Calculated properties

Formula & Space group & Functional & Remark & Energy of formation [eV/atom] \\
\hline
HgIn4As4Se & R3m & vdW-DF-C09 & doubtful: it includes the strain energy of another functional's geometry & -0.2 \\